Simulation summary

## Ni2ScO4 [I41/a, no. 88]
r2SCAN results
atomic volume: 9.5 Å^3/atom

## HfS3 [P21/m, no. 11]
r2SCAN+D4 results
atomic volume: 20.7 Å^3/atom

## TmCrO3 [Pnma, no. 62]
r2SCAN+U results
atomic volume: 10.6 Å^3/atom

## NbVB4 [P6/mmm, no. 191]
r2SCAN results
atomic volume: 8.5 Å^3/atom